bare Ru(0001) versus amorphous SiO2 with 4.1 OH per nm², initial uptake of MoCl5 after the inhibitor 3-hexyne (100 Pa; a full layer wherever it stays), precursor at 10 Pa by transition-state theory on rev-vdW-DF2//r2SCAN+rVV10 (no better than guessing on published processes) (remark: this method missed its lab check on sticking probabilities; first steps on ideal surfaces, not a film's selectivity; one patch of a glass that a learned potential made; the limits are for a further step that takes 1 s or no time; the slab has a lower form; this approach missed its lab check on selectivity; uptake on Ru(0001) is rough; uptake on SiO2 may be too low) => lower limit of log10 of the uptake rate on Ru(0001) over that on SiO2 (250 °C) -3.8, lower limit of log10 of the uptake rate on Ru(0001) over that on SiO2 (400 °C) -6.0, lower limit of log10 of the uptake rate on Ru(0001) over that on SiO2 (550 °C) -7.4, upper limit of log10 of the uptake rate on Ru(0001) over that on SiO2 (250 °C) 0.5, upper limit of log10 of the uptake rate on Ru(0001) over that on SiO2 (400 °C) 0.2, upper limit of log10 of the uptake rate on Ru(0001) over that on SiO2 (550 °C) -0.1